First-principles data

Q: What does DFT (LDA) give for the (001) surface of RuAsSe in P21/c (8.5 Å film)?
A: The work function is 5.09 eV.

Task: estimate the HSE06+D3(BJ) result for a 2D slab of ordered BiSbS1.5Se1.5 in Pmc2_1, #26 (1 layer) (remark: doubtful: it includes the strain energy of another functional's geometry).
Answer: formation energy -0.18 eV/atom

Q: What does SevenNet-0 (machine-learned potential) give for Ta2Ni3PdAu2 in C222, #21?
A: The formation energy is -0.24 eV/atom.

Task: estimate the DFT-r2SCAN result for Zr substituting for V in Ca3V2O8 in C2/m (1 in 8).
Answer: substitution energy 1.88 eV